{"formula": "Sc6TaNbO14", "sg": "C2", "xc": "MACE-MPA-0+D3(BJ) (machine-learned potential)", "remark": "doubtful: the cell and its end members may not have kept one structure", "energy of mixing from Sc3TaO7 and Sc3NbO7 in the C2221 structure [meV/atom]": -1.345}